* NiAs-type MoN (space group P63/mmc), +1.5% uniaxial strain along [11-20]: DFT (PBE) density of states within about 0.2 eV of the Fermi level 0.468 states/eV per atom, mean Fermi velocity 6.873 10⁵ m/s, energy relative to the unstrained cell 2.989 meV/atom, uniaxial stress, positive in tension 6.512 GPa